{"formula": "amorphous InGaZnO4 (a-InGaZnO4)", "case": "Zn atom (bonded to 4 O; to 5 O without the defect; 2.57 Å from the defect) at an O vacancy (charge +2; the missing O was bonded to 2 In and 2 Zn; nearest metals Zn at 2.1 Å, In at 2.3 Å, In at 2.4 Å, Zn at 2.6 Å and Ga at 3.2 Å)", "xc": "HSE06 on r2SCAN geometries", "remark": "such values missed their lab check; a learned potential made the glass", "quadrupole coupling C_Q of ⁶⁷Zn [MHz]": 23.7}